DFT results

A neutral Sn-on-Co antisite (10-fold site) in HfCoSn (space group P-62c) (36-atom cell) was studied in optB86b-vdW, where its D(E) averaged from about 0.4 eV below to about 0.4 eV above E<sub>F</sub> equals 0.446 states/eV per atom.
The neutral Ca self-interstitial (Ca<sub>i</sub>) in Ba<sub>2</sub>Ca<sub>2</sub>PBiO (space group I4mm, No. 107) (simulation box of 35 atoms) was studied in AM05, where its theoretical largest energy gap near the Fermi level equals 0.474 eV and its theoretical energy of the lowest unoccupied state relative to the highest occupied state equals 0.000 eV.
Pt-site Ni (Ni<sub>Pt</sub>) (next to 6 Ag and 6 Pt) in Pt<sub>7</sub>Ag<sub>2</sub> (space group P-31m, No. 162) (1 out of 21) was studied in PBEsol, where its length of lattice vector a equals 4.774 Å, its unit-cell parameter c equals 6.903 Å, its average distance from the impurity site to the 12 nearest atoms equals 2.743 Å and its volume change per atom equals -0.908 %.
the Pt<sub>3</sub>Cu<sub>4</sub> (001) surface (space group I4/mmm, No. 139) (slab thickness = 12.1 Å) was studied in r²SCAN, where its E<sub>surf</sub> equals 1.92 J/m^2.
Within PBEsol+DMFT, the Co<sub>3</sub>Zn (11-20) surface (space group P-6m2, No. 187) (slab thickness = 6.3 Å) is found to have a largest persistent d-electron local moment in the paramagnet of 1.478 μB, a largest equal-time local magnetic moment of any d shell of 1.831 μB and a ratio of the quasiparticle effective mass to the band mass of 3.702.
Within PBEsol, Li substituting for Cu in CeMn4Cu3O12 (space group Im-3) (1 in 6) is found to have a length of lattice vector a of 7.191 Å, an average distance from the impurity site to the 4 nearest atoms of 1.993 Å and a volume change per atom of -0.797 %.
Within PET-OMAD-S (machine-learned potential), SrCa<sub>2</sub>Zn<sub>2</sub>Ga<sub>2</sub> (space group R-3m, No. 166) (remark: without LO-TO splitting) is found to have a highest Γ-point phonon frequency of 194 cm^-1.
Li6Ni2Ag (space group C2/m) was studied in HSE06, where its theoretical VBM–CBM gap equals 0.00 eV.
A neutral Sn vacancy (V<sub>Sn</sub>) (7-fold site) in Rh<sub>3</sub>Sn<sub>7</sub> (space group Im-3m, No. 229) (Sn-rich case, periodic cell with 40 atoms) was studied in HSE06 (remark: doubtful: it includes the strain energy of another functional's geometry), where its energy of formation equals 0.59 eV.
the Ti<sub>3</sub>MoCu<sub>2</sub> (110) surface (space group P4/mmm, No. 123) (slab thickness = 4.4 Å) was studied in r2SCAN+SOC, where its E<sub>surf</sub> equals 2.03 J/m^2.
A neutral Ge vacancy (V<sub>Ge</sub>) (site 2 of 2) in trigonal GST427 (52-atom supercell, elemental reference states) was studied in r2SCAN+rVV10 (remark: doubtful), where its energy of formation equals 0.05 eV.
Y<sub>2</sub>ScAlO<sub>6</sub> (space group R-3, No. 148) was studied in MACE-MPA-0 (machine-learned potential) (remark: without LO-TO splitting), where its highest Γ-point phonon frequency equals 679 cm^-1.